DFT results

a wurtzite Al$_{0.67}$Sc$_{0.33}$N(0001) film sandwiched between two Pd(001) electrodes under short-circuit boundary conditions (8 cation planes thick, ordered alloy with zigzag chains of the rarer cation, fcc Pd strained to fit the film, abrupt single-domain model, at the interface that the polarization points toward) was studied in r²SCAN+rVV10 (remark: not checked against measurements; the electrode is strained by up to 6.7%; an electrode reconstructed), where its areal density of N(film)–Pd(electrode) contacts equals 2.4 per nm², its d$_{min}$(N_film–Pd_electrode) equals 2.39 Å, its average contact length d$_{avg}$ from nitrogen in the film to palladium in the electrode equals 2.44 Å, its areal density of Al(film)–Pd(electrode) contacts equals 18.1 per nm², its d$_{min}$(Al_film–Pd_electrode) equals 2.48 Å and its average contact length d$_{avg}$ from aluminum in the film to palladium in the electrode equals 2.69 Å.